DFT results

r2SCAN meta-GGA run on amorphous InGaZnO4 with a low mass density of 5.24 g cm⁻³, O atom (bonded to 1 In and 2 Ga; 3.42 Å from the defect) at interstitial H (charge -1; as a hydroxyl; nearest metals Zn at 2.6 Å, In at 2.7 Å, In at 2.7 Å, Ga at 3.0 Å and Ga at 3.3 Å) (remark: not checked against measurements; a learned potential made the glass; metals trap two of the electrons, and in HSE06 such forms are almost never as stable as charge +1; includes a lasting rearrangement of the glass; without the cell's charged background, about 0.2 eV higher per unit of positive charge; with the core hole its sign may differ) finished: initial-state O 1s binding-energy shift (relative to its element's mean in the defect-free film) = -0.19 eV, initial-state O 1s binding-energy shift (relative to the same atom without the defect) = -0.21 eV